DFT results

We ran RPBE//rev-vdW-DF2 on the surface dissociation step C2H2* + * → CHC* + H* on Al/Rh-terminated RhAl(110) (remark: not checked against measurements) and found that its ΔEr (each adsorbed species calculated separately) is 0.56 eV.

We ran r²SCAN on a Zn atom (neighbours O at 1.92, 1.97 and 1.98 Å; nearest metal Zn at 2.99 Å; 1.75 Å from the defect) at an O vacancy (charge +1; the missing O was bonded to 1 Ga and 2 Zn; nearest metals Zn at 1.8 Å, Ga at 1.8 Å, Ga at 2.8 Å, Zn at 2.9 Å and Zn at 3.4 Å) in amorphous In-Ga-Zn oxide (In:Ga:Zn = 1:3:6) (remark: not checked against measurements; a learned potential made the glass; it may ionize in a larger cell; the isotropic part lacks core polarization; this form is never the stable one in HSE06) and found that its ⁶⁷Zn isotropic hyperfine parameter A_iso is 249 MHz, its principal value of A(⁶⁷Zn) with the smallest magnitude is 240 MHz, its principal ⁶⁷Zn HFCC (middle in magnitude) is 241 MHz and its ⁶⁷Zn hyperfine tensor eigenvalue of greatest magnitude is 265 MHz.

When a neutral Mg atom on Ga's site in clean GaN(000-1)-(2×2) surface with Ga adatoms (1.05 nm² supercell) is calculated with r2SCAN+rVV10 (remark: the polar slab has an unscreened field), the mean length of the Mg atom's bonds to the host (in an adatom's place) is 2.07 Å, the mean Mg–host bond length with Mg one atomic layer below the topmost layer is 2.14 Å, the mean length of the Mg atom's bonds to the host (in the fourth atomic layer) is 2.04 Å and the d_avg of the Mg–host bonds with Mg in atomic layer 6 is 2.04 Å.

We ran r2SCAN+rVV10 on butanal adsorbed on amorphous SiO2 with 2.1 OSiMe3 and 2.1 OH per nm² (adsorbed without dissociation, 0.69/nm²) (remark: one small patch, and a learned potential made the glass; the surface is metastable, as it has a lower form; at best metastable, as a reacted form is lower in r2SCAN+rVV10) and found that its shortest donor-H-to-acceptor distance in O-H···O hydrogen bonds from the surface is 1.70 Å.

When interstitial Cl in VSi2 (P6222) is calculated with RPBE (remark: not checked against measurements), the formation energy relative to the most stable Cl site in the extreme V-rich limit, where a native defect has zero formation energy is 4.71 eV, the formation energy relative to the most stable Cl site in the extreme Si-rich limit, where a native defect has zero formation energy is 4.07 eV and the E_f − E_f,min for Cl sites at mid-range chemical potentials is 3.90 eV.

We ran transition-state theory on RPBE//r2SCAN+rVV10 on the reaction O-H* + HfI4 → O-HfI3* + HI (first ligand exchange) on hydroxylated monoclinic HfO2(-111), with 2.3 terminal OH and 2.3 bridging OH per nm² (1.31 nm² cell) (remark: r2SCAN+rVV10 missed its lab check on barriers; a higher saddle may lie on the way; a lower path may exist; other bonds change too; the products lie above the transition state) and found that its log10 of the surface reaction rate constant in s⁻¹, starting from the adsorbed state, at 100 °C is 8.0.

When the gas-phase reaction B(vinyl)3 → BH(vinyl)2 + C2H2 is calculated with CCSD(T)//PBE0-D3(BJ) (remark: not checked against measurements), the one-step enthalpic barrier at 298 K is 205.4 kJ/mol.

When the vacancy-H pair (V_{N}–H_{i}) in gallium nitride (N↑ − N↓ equivalent to 0 μB at q = +2 and 1 μB at q = +1) is calculated with HISS (remark: one charge is never the lowest (negative U); from an extrapolated curve; such values missed their lab check), the relaxation energy in charge state +1, from the equilibrium geometry of charge state +2 is 1.08 eV.

We ran optB88-vdW//rev-vdW-DF2 on NH2-covered Si/Ti-terminated C54-TiSi2(131) (a < b < c setting) (supercell area of 1.11 nm²) (remark: not checked against measurements; the surface itself rearranges; at best metastable in rev-vdW-DF2) and found that its mean reaction energy per adsorbate for forming the adlayer from NH3(g) and H2(g), at 14.5 nm⁻² is -0.29 eV.

When one impact of a neutral 6.8 eV Xe atom on clean (111) surface of platinum (polar angle of incidence 30°, impact parameters of 1.11 Å and 1.77 Å with respect to two first-layer Pt atoms, surface temperature 0 K, depth counted downward from the top host atom) is calculated with r2SCAN molecular dynamics (remark: one trajectory, not a mean), the change in potential energy ΔU at t = 159.7 fs is 3.07 eV, the change in potential energy ΔU at t = 201.7 fs is 2.75 eV, the change in potential energy ΔU at t = 237.7 fs is 3.06 eV, the change in potential energy ΔU at t = 309.7 fs is 2.43 eV, the change in potential energy ΔU at t = 345.7 fs is 1.72 eV and the change in potential energy ΔU at t = 387.7 fs is 1.08 eV.

When a short-circuited Cu(001)/PbZr0.5Ti0.5O3(001)/Cu(001) capacitor with a tetragonal P4mm film (17 cation planes thick, ending in (Zr,Ti)O2, ordered alloy, fcc Cu strained to fit the film, abrupt single-domain model) is calculated with RPBE on r2SCAN+rVV10 geometries (remark: not checked against measurements; a band edge may be pinned at the Fermi level), the out-of-plane electric field in the film (negative when opposite to the polarization) is -3.0 MV/cm.

When layered hexagonal (held flat) GaN with Si on 12.5% of the cation sites and compensating vacancies on 4.17% of the cation sites (stress-free, one quasi-random Ga40Si6N48 cell) is calculated with r²SCAN (remark: not checked against measurements), the energy relative to the wurtzite-type (B4) structure is 438.8 meV per formula unit.

We ran r2SCAN on HSE06 geometries on the vanadium interstitial in silicon (charge +1, spin 2, about D2d symmetry, nucleus: Si with 4 Si at 2.33 to 2.35 Å, 4.81 Å from the atom with the most spin, mean of 4 alike) (remark: the ground state is unsure) and found that its ∫(ρ↑ − ρ↓) dV over the atom's Voronoi cell is 0.015 electrons.

When the reaction B-C + NH3 → B-NH2 + H-C of one molecule with one B-C bond in amorphous SiBCN with 8% H (modelled as Si28B24N54C8H10) (at one 1.72 Å bond picked for a low transition state, with the attacked B bonded to 1 N and 2 C, and the leaving C to 4 B at angles of 87°, 109° and 119° to the bond) is calculated with r2SCAN+rVV10 (remark: this method missed its lab check on reaction energies; the glass is a bond-switching model; this glass's gap and easiest reactions may be those of defects), the Gibbs free energy of reaction at 25 °C with each gas at 1 bar is -0.81 eV, the Gibbs free energy of reaction at 400 °C with each gas at 1 bar is -0.15 eV and the Gibbs free energy of reaction at 900 °C with each gas at 1 bar is 0.68 eV.

We ran PBEsol on r2SCAN geometries on an additional ruthenium atom in the amorphous Ni60Nb40 matrix (initially placed in the largest voids and relaxed, averaged over sites) (remark: the same calculation in r2SCAN missed its lab check; a learned potential made the glass; single hops understate the barrier to diffusion) and found that its lowest barrier for a single hop is 1.43 eV.

When ordered B-for-Al substitution (1 per 2 Al sites) in aluminum nitride (P6_3mc, no. 186) (wurtzite-type, uncharged AlBN2 cell in space group P3m1 with full (0001) monolayers of B, [0001] tensile loading with all other stresses relaxed to zero) is calculated with PBEsol, the true axial stress σt under 15% tensile strain is 55.5 GPa, the true axial stress σt under 16.2% tensile strain is 54.9 GPa and the true axial stress σt under 17.5% tensile strain is 53.2 GPa.

When the conversion of adsorbed MoO2I2 and adsorbed silicon into adsorbed MoO2I and adsorbed SiI on Mo(110) is calculated with rev-vdW-DF2, the breaking Mo-I bond distance at the TS is 3.89 Å, the d(I–Si) at the transition state for the incipient bond is 2.59 Å, the imaginary frequency of the transition state (magnitude, rigid slab) is 33 cm-1, the net Bader charge on the adsorbate in the activated complex is -2.45 e and the ZPE difference between transition state and initial state is -0.03 eV.

When an In atom (bonded to 5 O at 2.00 to 2.32 Å) in amorphous indium gallium zinc oxide with an atomic ratio of In:Ga:Zn = 2:1:1 (defect-free, melt-quenched sample 5) is calculated with r2SCAN with semicore states (remark: such values missed their lab check, which had only other elements; a learned potential made the glass), the QCC C_Q for In-115 is -305 MHz.

When Si-site Hf in β-silicon nitride (N↑ − N↓ equivalent to 1 μB at q = -1 and 0 μB at q = -2) is calculated with DD-r2SCAN, the mass-weighted atomic displacement between the relaxed -1 and -2 charge states is 2.19 amu^½ Å and the largest atomic displacement between the -1 and -2 charge states is 0.22 Å.

We ran r2SCAN+rVV10 on one H2 molecule in amorphous Ta2O5 (at one cell's lowest site, centred 3.15 Å from the nearest atom of the undisturbed glass, closest contact H to O 2.85 Å, at rest) (remark: a learned potential made the glass) and found that its net Bader charge on the molecule is 0.01 e, its bond length of the molecule is 0.748 Å, its displacement of the most displaced atom of the amorphous host is 0.01 Å and its glass strain energy is 0.00 eV.

When a two-atom system of uncharged S and Lu in free space (lowest state found, a positive value means Lu is the positive end of the dipole) is calculated with scalar-relativistic r2SCAN, the dipole moment μ at an interatomic distance of 0.6 Å is 2.69 D, the dipole moment μ at an interatomic distance of 0.7 Å is 2.74 D, the dipole moment μ at an interatomic distance of 0.8 Å is 2.67 D, the dipole moment μ at an interatomic distance of 0.9 Å is 1.01 D, the dipole moment μ at an interatomic distance of 1 Å is 1.44 D and the dipole moment μ at an interatomic distance of 1.1 Å is 1.52 D.

When gaseous HfCl3(OSiMe3) (name: trichloro(trimethylsiloxo)hafnium) is calculated with PBE0-D3(BJ)//ωB97X-D3(BJ) (remark: not checked against measurements), the vertical ionization potential is 10.23 eV, the ionization energy (adiabatic) is 9.44 eV, the AEA is 0.66 eV and the vertical detachment energy of the anion is 2.16 eV.

When the aqueous cleavage of the Si-O bond of Si(OH)F2-OSiH3 (a cluster model of SiO2) by H2SO4 (3 further explicit waters, etchant at 1 mol/L, its parts already together, associative path) is calculated with LC-ωPBE-D3(BJ)/SMD//B3LYP-D4 (remark: this method missed its lab check; in ωB97M-V/SMD it lies below a neighboring minimum, so is no barrier from that side), the Gibbs free energy of the second transition state (H transfer) relative to the separated reactants at 25 °C is 60.3 kJ/mol.

We ran LDA on calcium-doped tetragonal HfO2 (space group P42/nmc) with Ca on 9.38% of its cation sites and compensating vacancies on 4.69% of its O sites (zero pressure, one Hf29Ca3O61 SQS) (remark: not checked against measurements; the tetragonal cell is distorted, and is tetragonal only on average; nearer to cubic than to tetragonal) and found that its theoretical bandgap energy (counting any defect levels) is 3.96 eV.

We ran LAK ΔSCF on r2SCAN geometries on an O atom (of a hydroxyl; neighbours Ga at 1.97 Å (which has 4 O), In at 2.23 Å (5 O), In at 2.58 Å (6 O); H at 0.993 Å; 0.99 Å from the defect) at interstitial H (charge -1; as a hydroxyl; nearest metals Ga at 2.3 Å, Ga at 2.5 Å, In at 2.7 Å, In at 2.9 Å and Ga at 2.9 Å) in amorphous InGaZnO4 (cooled at 3 K/ps) (remark: a learned potential made the glass; it may ionize in a larger cell; metals trap two of the electrons, and in HSE06 such forms are almost never as stable as charge +1; includes a lasting rearrangement of the glass; without the cell's charged background, about 0.2 eV higher per unit of positive charge) and found that its O 1s chemical shift in binding energy, referenced to the average of all O sites in the defect-free film is 1.67 eV.

We ran PBEsol on Al on Sc's site paired with one Sc vacancy in ScAl (Pm-3m) (remark: the same calculation in r2SCAN missed its lab check on diffusion in compounds) and found that its Em is 1.65 eV, its Q (formation plus migration), stoichiometric crystal at 300 °C is 3.18 eV and its migration barrier Em (reference: lowest metastable intermediate on the minimum-energy path) is 1.46 eV.

When cubic zirconium trialuminide (monocrystalline with (111) top facet, current flow along [10-1], zero surface specularity) is calculated with r2SCAN + a Boltzmann size-effect model (remark: not checked against measurements; its bulk resistivity comes from a calculation that missed its lab check), the square-wire resistivity at 295 K and 5 nm linewidth is 27.4 μΩ·cm, the square-wire resistivity at 295 K and 10 nm linewidth is 18.6 μΩ·cm and the square-wire resistivity at 295 K and 20 nm linewidth is 14.1 μΩ·cm.

We ran HSE06 on interstitial oxygen in amorphous indium gallium oxide (In:Ga = 2:1) (at a site where it rests at charge 0 as a peroxide ion, with O bonded to In at 2.12 Å, In at 2.19 Å, and O bonded to In at 2.22 Å, In at 2.25 Å, In at 2.35 Å, Fermi level at the conduction band minimum, against ½O2) (remark: a learned potential made the glass; not checked against measurements, and a related check on crystals missed; a single hole may be bound too weakly; one site in one model) and found that its defect formation energy, q = -1 is 0.82 eV.

When the splitting of the germanium–hydrogen bond of Ge(SiH3)2F–H (a cluster mimicking SiGe) by the HF2⁻ anion in water (3 additional explicit water molecules, 1 M etchant, direct pathway without adduct formation) is calculated with ωB97M-V/SMD//B3LYP-D4 (remark: this method missed its lab check; the change with temperature is unreliable; ωB97M-V's barriers for Ge and SiGe are far above those from measured etch rates), the ΔG‡ at 80 °C (maximum rise in G from the reactants or any prior minimum) is 124.1 kJ/mol and the log10 of the reaction rate per bond in 1/s from the Eyring equation at 80 °C with 1 M etchant is -5.5.

When gaseous CF3 is calculated with ωB97M-V//PBE0-D3(BJ), the multiplicity of the most stable spin state is 2.

When the gas-phase reaction In(acac)3 + HF → InF(acac)2 + Hacac (acac: acetylacetonato) is calculated with transition-state theory on PBE0-D3(BJ) (remark: not checked against measurements; the saddle lies below the separated products; the barrier from the reactants' complex may be much higher), the log10(k_obs/s⁻¹) under pseudo-first-order conditions, 100 Pa co-reactant, 200 °C is 1.0, the log10(k_obs/s⁻¹) under pseudo-first-order conditions, 100 Pa co-reactant, 300 °C is 1.2 and the log10(k_obs/s⁻¹) under pseudo-first-order conditions, 100 Pa co-reactant, 400 °C is 1.3.

We ran RPBE ΔSCF on r2SCAN+rVV10 geometries on a C atom (bonded to F and 2 C, and to Rh of the surface; one of 2 alike) of intact adsorbed hexafluorobutadiene on adsorbate-free Rh(111) (θ = 1.01 nm⁻²) (remark: its lab check passed, but had no case like this) and found that its C 1s BE (vs. EF, one-point calibration to experiment) is 285.33 eV.